Calculated properties

A Zn atom (bonded to 4 O; 3.49 Å from the defect) at interstitial H (charge +1; as a hydroxyl; nearest metals Ga at 2.5 Å, In at 2.8 Å, In at 2.9 Å, In at 3.0 Å and In at 3.0 Å) in a-InGaZnO4 (low density, 4.75 g/cc) was studied in r²SCAN (remark: such values missed their lab check; a learned potential made the glass; includes a lasting rearrangement of the glass), where its nuclear quadrupole coupling constant C_Q of ⁶⁷Zn equals 16.7 MHz and its quadrupole asymmetry parameter η equals 0.56.